r2SCAN+SOC run on L10 AuCu(101) slab (space group P4/mmm), 11.1 Å slab finished: electronic DOS in a window of about ±0.2 eV centered on the Fermi energy = 0.303 states/eV per atom